Computed values

* LiSiB (space group P63mc), (10-10) surface: r2SCAN+rVV10 surface energy 1.4 J/m2
* arsenic(III) selenide (space group Pnma, No. 62), (100) facet: r2SCAN+rVV10 surface energy 0.2 J/m2